Simulation summary

compound	symmetry	system	method	remark	result	measured
MgLa4Zn	No. 123	V_{Mg}^0 defect, 24-atom supercell, referenced to the pure elements	PET-OMat-S (machine-learned potential)	-	ΔE_f 1.0 eV	-
CaTl2I4	No. 12	-	GGA-PBEsol	without LO-TO splitting	top zone-centre optical mode 179 cm^-1	-
Ag2Zn2Sn	No. 127	Au_{Zn} defect, 1 in every 12 substituted	r²SCAN	doubtful	substitution energy E_sub -0.6 eV	-
SrSnS2	P21/m	(100) surface, 4.2 Å film	GGA-PBEsol	-	surface formation energy 0.5 J/m^2	-
rhombohedral Ba2BiSbO6	-	Zn_{Bi} defect, 1 in every 4 substituted	r²SCAN	doubtful	net magnetic moment of the simulation cell (spin only) 0.407 Bohr magnetons; highest spin magnetic moment among all atomic sites 0.025 Bohr magnetons	-
HfTaS3Se	-	Nb_{Ta} defect in a sheet, 1 in every 6 substituted	BEEF-vdW	doubtful: it includes the strain energy of another functional's geometry	substitution energy E_sub -0.2 eV	-
Ga2TeS	-	neutral S vacancy in a sheet, 48-atom cell	HSE	doubtful	VBM depth below vacuum 5.2 eV	-
Pd3Ge	No. 62	(010) slab, 3.9 Å thick	r2SCAN+SOC	-	density of states N(E) averaged over approximately E_F ± 0.2 eV 0.504 states/eV per atom	-
HfTi3Bi2P2	No. 156	(11-20) slab, 7.3 Å thick	HSE	-	calculated bandgap 0.0 eV	-
Po6Bi5AsSe3	No. 8	-	PET-MAD-S 1.6+D3(BJ) (machine-learned potential)	-	volume 33 Å3/atom	-
Co8Cu	I4/mmm	-	GGA-PBEsol	-	net spin moment 1.4 Bohr magnetons per atom	-
tricopper silicide	No. 194	(0001) slab, 6.1 Å thick	PBEsol+D3(BJ)-ATM	-	surface formation energy 2.0 J/m^2	-
LiLaGe2	Pnma	neutral Ge vacancy (4-fold site), 32-atom cell, from the pure elements	GGA-PBEsol	-	ΔE_f 1.8 eV	-
AuCuSn2	No. 164	V_{Cu}^0 defect (next to 1 Au, 1 Cu and 6 Sn), 36-atom supercell, referenced to the pure elements	r2SCAN+D3(BJ)-ATM	-	ΔE_f 0.3 eV	-
Sc3In5	Cmmm	neutral Sc-on-In antisite (site 3 of 3), 32-atom cell	r²SCAN	-	mean radial shift ⟨Δr⟩ of the defect's first neighbours (negative if inward) -0.019 Å; largest displacement of a host atom 0.090 Å	-
5H-CaAlSi	-	Ge_{Si} defect (site 3 of 3), 1 in every 20 substituted	r²SCAN	-	substitution energy E_sub -0.3 eV	-
rock-salt calcium oxide	No. 225	Sc_{Ca} defect, x_Sc = 12.5%	TASK	-	calculated max. energy gap near E_F 4.672 eV; calculated highest occupied to lowest unoccupied eigenvalue gap 0.000 eV	undoped CaO (Fm-3m): band gap = 6.9 eV (direct, from optical data)
LaRh6In5	No. 65	-	MACE-MPA-0 (machine-learned potential)	-	formation enthalpy -0.5 eV/atom	-
NaH3O2	No. 61	-	r2SCAN+D3(BJ)-ATM	doubtful	direction-averaged hole mass m_h (harmonic mean) 6.930 m_e	-
ScAg3Zn2	No. 194	(10-10) slab, 11.6 Å thick	optPBE-vdW	-	work function 4.5 eV	-
CsCeS2	No. 166	(11-20) slab, 4.2 Å thick	HSE	-	net spin moment 0.2 Bohr magnetons per atom	-
Ba3YFe2O9	No. 164	Ba_{i}^0 defect, supercell size: 30 atoms	r²SCAN	-	largest displacement of a host atom 0.771 Å	-
LaAl2SnSi	Cmcm	-	PET-OMat-S (machine-learned potential)	-	formation enthalpy -0.3 eV/atom	-
CrPd8	No. 139	(100) slab, 4.1 Å thick	PET-OMat-S (machine-learned potential)	not the ground state	surface formation energy 1.6 J/m^2	-